First-principles data

Within HSE06, β-Na$_{2}$S$_{2}$ is found to have a high-frequency dielectric constant ε$_{∞}$ of 3.52, a refractive index (RI) of 1.88, a linear birefringence of 0.314, an electronic zero-frequency reflectivity R(0) of 0.093 and a high-frequency polarizability α$_{∞}$ of 9.58 Å³ per formula unit.